HSEsol predicts that Al5Ga3B2As10 (space group R3m) (remark: doubtful: it includes the strain energy of another functional's geometry) has an energy of mixing from Ga4BAs5 and Al4BAs5 in the R3m structure of 0.540 meV/atom.